Computed values

Crystal; Space group; System; Method; Remark; Result
MoSiAs; P4/nmm, No. 129; Ge-for-Si substitution, on 1 of 8 sublattice sites; PW91; -; DOS near EF (about ±0.4 eV) 0.539 states/eV per atom
Pd3IrCo6; Pm, No. 6; -; DFT (PBEsol); -; V/N 12 A^3/atom
SnGeSe2; Pmc21; sheet, 3 layers; rVV10; doubtful; EA 4.5 eV
ThCr2Si2-type BaRh2As2; I4/mmm; neutral As vacancy, 25-atom cell, from the pure elements; DFT (PBEsol); -; defect formation energy 2.5 eV
ordered Al0.75In0.25N; Cmmm, No. 65; -; revPBE; -; V/N 10 A^3/atom
Ge3N4; I-43d; -; DFT (PBE); -; a-axis lattice constant 6.897 Å
YAlSc4In2N8; C2/m, No. 12; -; r2SCAN meta-GGA; -; average electron effective mass 0.42 m_e
orthorhombic osmium diboride; Pmmn, No. 59; -; r2SCAN+rVV10; doubtful: it includes the strain energy of another functional's geometry; formation energy from the elements -0.2 eV per atom